Computed values

OH-terminated amorphous SiO2 (4.1 OH nm⁻²), WF6 adsorbed on a full inhibitor layer of (dimethylamino)trimethylsilane (bound by SiMe3(NMe2) + H* → SiC3H9* + C2H7N; 2.8 per nm²), less one molecule per cell,, in-plane cell area 1.45 nm², pressure of the gas 10 Pa by transition-state theory on optB88-vdW//r2SCAN+rVV10 (remark: not checked against measurements; one patch of a glass that a learned potential made; the slab has a lower form; with estimated vibrations) → log10 of the equilibrium site occupancy (fraction of sites) by the intact molecule at 400 °C, neglecting reactions -8.7
pristine Ru(0001), pentakis(dimethylamido)tantalum adsorbed on a full inhibitor layer of acetic acid (bound by AcOH → C2H3O2* + ½ H2; 7.6 per nm²), less one molecule per cell,, in-plane cell area 1.57 nm², pressure of the gas 10 Pa by transition-state theory on r2SCAN+rVV10 (remark: not checked against measurements; with estimated vibrations) → log10 of the equilibrium site occupancy (fraction of sites) by the intact molecule at 250 °C, neglecting reactions -10.7
amorphous Si3N4 with 4.3 NH2 and 4.3 NH per nm², RuO4 adsorbed on a full inhibitor layer of butanoic acid (bound by nPrCOOH + NH2* → C4H7O2* + NH3; 4.3 per nm²), less one molecule per cell,, 1.16 nm² cell, gas at 10 Pa by transition-state theory on optB88-vdW//r2SCAN+rVV10 (remark: not checked against measurements; one patch of a glass that a learned potential made; the slab has a lower form; with estimated vibrations) → log10 of the equilibrium site occupancy (fraction of sites) by the intact molecule at 250 °C, neglecting reactions -7.0
pristine W(110), tetraisopropoxohafnium adsorbed on a full inhibitor layer of aniline (bound by aniline → C6H6N* + ½ H2; 2.0 per nm²), in-plane cell area 1.48 nm², pressure of the gas 10 Pa by transition-state theory on r2SCAN+rVV10 (remark: not checked against measurements; with estimated vibrations) → log10 of the equilibrium site occupancy (fraction of sites) by the intact molecule at 250 °C, neglecting reactions 0.0
OH-terminated amorphous Al2O3 (7.2 OH nm⁻²), Mo(CO)6 adsorbed on a full inhibitor layer of isopropanol (bound by iPrOH + OH* → C3H7O* + H2O; 3.6 per nm²), less one molecule per cell,, in-plane cell area 1.11 nm², pressure of the gas 10 Pa by transition-state theory on optB88-vdW//r2SCAN+rVV10 (remark: not checked against measurements; one patch of a glass that a learned potential made; the slab has a lower form; with estimated vibrations) → log10 of the equilibrium site occupancy (fraction of sites) by the intact molecule at 250 °C, neglecting reactions -5.3